{"formula": "GaCoRuV(110) slab", "sg": "P4mm", "case": "4.2 Å film", "xc": "rev-vdW-DF2", "work function [eV]": 5.0}
{"formula": "InPd4Pt2(001) slab", "sg": "C2/m", "case": "12.5 Å film", "xc": "DFT (r2SCAN)", "mean distance to the nearest neighbour [Å]": 2.705, "distance between the film's outermost nuclei [Å]": 11.22, "shortest distance between two atoms [Å]": 2.647}
{"formula": "Zr3C", "case": "(11-20) thin film, about 8 Å thick", "xc": "vdW-DF3-opt2", "work function [eV]": 3.4}
{"formula": "PbCd5Se6", "sg": "R3", "case": "neutral Se vacancy (site 3 of 4), 24-atom cell, from the pure elements", "xc": "DFT (LDA)", "remark": "doubtful: it includes the strain energy of another functional's geometry", "formation energy [eV]": 2.6}